{"compound": "gallium monoarsenide", "system": "neutral gallium vacancy defect, supercell of 32 atoms", "method": "PBE", "average outward displacement of the defect's nearest neighbors [Å]": -0.207, "max. displacement of host atoms [Å]": 0.207}
{"compound": "ScGe2SbTe5", "space_group": "P3m1", "system": "neutral tellurium vacancy defect (next to 6 Ge), supercell of 36 atoms", "method": "rVV10", "average outward displacement of the defect's nearest neighbors [Å]": -0.080, "max. displacement of host atoms [Å]": 0.199}
{"compound": "HgZnSiSe4", "space_group": "I-4", "system": "neutral mercury vacancy defect, supercell of 35 atoms", "method": "PBE", "average outward displacement of the defect's nearest neighbors [Å]": -0.279, "max. displacement of host atoms [Å]": 0.331}
{"compound": "YScInN3", "space_group": "P3m1", "system": "neutral scandium on the indium site, supercell of 24 atoms", "method": "PBEsol", "average outward displacement of the defect's nearest neighbors [Å]": -0.047, "max. displacement of host atoms [Å]": 0.058}
{"compound": "TaCuAl10", "space_group": "P-1", "system": "neutral aluminum vacancy defect (next to 9 Al and 3 Cu), supercell of 36 atoms", "method": "PBEsol", "average outward displacement of the defect's nearest neighbors [Å]": -0.024, "max. displacement of host atoms [Å]": 0.157}
{"compound": "cubic dimagnesium stannide", "system": "neutral tin on the magnesium site, supercell of 24 atoms", "method": "PBE", "average outward displacement of the defect's nearest neighbors [Å]": 0.067, "max. displacement of host atoms [Å]": 0.067}
{"compound": "brucite H2MgO2", "space_group": "P-3m1", "system": "neutral magnesium vacancy defect, supercell of 45 atoms", "method": "r2SCAN+rVV10", "average outward displacement of the defect's nearest neighbors [Å]": 0.257, "max. displacement of host atoms [Å]": 0.264}
{"compound": "Hf2Ti5N7", "space_group": "P-1", "system": "neutral hafnium vacancy defect, supercell of 28 atoms", "method": "r²SCAN", "average outward displacement of the defect's nearest neighbors [Å]": 0.070, "max. displacement of host atoms [Å]": 0.196}
{"compound": "YAlO3", "space_group": "Imma", "system": "neutral O vacancy (5-fold site), 40-atom cell", "method": "r²SCAN", "average outward displacement of the defect's nearest neighbors [Å]": 0.004, "max. displacement of host atoms [Å]": 0.049}
{"compound": "HgInAlTe4", "space_group": "I-4", "system": "neutral aluminum on the indium site, supercell of 35 atoms", "method": "PBEsol", "average outward displacement of the defect's nearest neighbors [Å]": -0.161, "max. displacement of host atoms [Å]": 0.162}
{"compound": "Cd3Hg3S2Se4", "space_group": "P3m1", "system": "neutral mercury vacancy defect (site 1 of 3), supercell of 36 atoms", "method": "r²SCAN", "average outward displacement of the defect's nearest neighbors [Å]": -0.055, "max. displacement of host atoms [Å]": 0.239}
{"compound": "orthorhombic platinum monosilicide", "system": "neutral platinum vacancy defect, supercell of 32 atoms", "method": "PBE", "average outward displacement of the defect's nearest neighbors [Å]": -0.112, "max. displacement of host atoms [Å]": 0.246}
{"compound": "strontium titanium trioxide", "space_group": "P6_3/mmc", "system": "neutral oxygen vacancy defect (6-fold site), supercell of 30 atoms", "method": "PBEsol", "average outward displacement of the defect's nearest neighbors [Å]": 0.100, "max. displacement of host atoms [Å]": 0.353}
{"compound": "B32 LiGa", "system": "neutral gallium vacancy defect, supercell of 32 atoms", "method": "r²SCAN", "average outward displacement of the defect's nearest neighbors [Å]": -0.307, "max. displacement of host atoms [Å]": 0.603}
{"compound": "SnGeO4", "space_group": "Cmmm", "system": "neutral oxygen vacancy defect (next to 1 Ge and 2 Sn), supercell of 24 atoms", "method": "LDA", "average outward displacement of the defect's nearest neighbors [Å]": -0.104, "max. displacement of host atoms [Å]": 0.199}
{"compound": "MgZnO2", "space_group": "P3m1", "system": "neutral magnesium vacancy defect (site 1 of 3), supercell of 36 atoms", "method": "PBEsol", "average outward displacement of the defect's nearest neighbors [Å]": 0.345, "max. displacement of host atoms [Å]": 0.570}